When β-Si3N4(0001) (slab thickness = 5.8 Å) is calculated with PET-OMat-S+D3(BJ) (machine-learned potential), the surface energy is 3.00 J/m^2. Experiment gives Si3N4 (phase not stated) a mean surface energy of 1.8 J/m² (clean powder surface).
When a (110) slab of InAs (indium arsenide) (~11 Å thick, outermost As replaced by Sb) is calculated with HSE, the electron affinity χ is 3.82 eV.
When the (010) facet of orthorhombic YNiC2 (yttrium nickel carbide) (Amm2, #38) (slab thickness = 4.5 Å) is calculated with r²SCAN, the density of electronic states g(E) within roughly 0.2 eV on either side of the Fermi level is 0.701 states/eV per atom.
When zinc-blende AlAs is calculated with r²SCAN, the a-axis length is 5.676 angstrom, the mass per unit volume is 3.700 g/cm³, the average nearest-neighbor distance ⟨dNN⟩ is 2.458 angstrom and the closest atom–atom distance is 2.458 angstrom. Measurements on it find a = 5.66 Å (cubic, single crystal, 300 K) and a density of 3.79 g/cm³ (298 K).
We ran GGA-PBE on rhombohedral ScInN2 (scandium indium nitride) (R-3m, #166) and found that its a-axis length is 3.272 angstrom and its c is 31.79 angstrom.
When β-Y2Si2O7 (C2/m) is calculated with DFT-LDA, the theoretical maximum bandgap in the neighbourhood of the Fermi energy is 4.596 eV and the theoretical energy of the lowest unoccupied state relative to the highest occupied state is 4.596 eV.
We ran GGA-PBEsol on the point defect v_Nb^0 in orthorhombic TaNb2Al9 intermetallic (Immm, #71) (36-atom supercell, referenced to the pure elements) and found that its ΔEf is 2.51 eV.
When a 2D slab of monoclinic In2SeS (Cm, #8) (3-layer slab) is calculated with PBEsol+D3(BJ) (remark: doubtful), the valence band maximum below the vacuum level is 5.38 eV.
We ran GFN1-xTB (tight binding) on SnSiGe2 (P-4m2) and found that its volume is 25.2 Å3/atom.
When trigonal Hg3SSeTe(11-20) (P3m1, #156) (slab thickness = 4.5 Å) is calculated with GGA-PBE, the average nearest-neighbor distance ⟨dNN⟩ is 2.600 angstrom, the z_max − z_min of the slab's atomic positions is 3.103 angstrom and the closest atom–atom distance is 2.501 angstrom.
When a neutral Al vacancy in Al4AsP3 (P-43m) (32-atom cell, from the pure elements) is calculated with SCAN (remark: doubtful: it includes the strain energy of another functional's geometry), the ΔEf is 5.21 eV.
We ran r²SCAN on monoclinic Sn2Ge4Se3Te3(010) (Cm, #8) (slab thickness = 6.3 Å) and found that its valence band maximum below the vacuum level is 4.81 eV.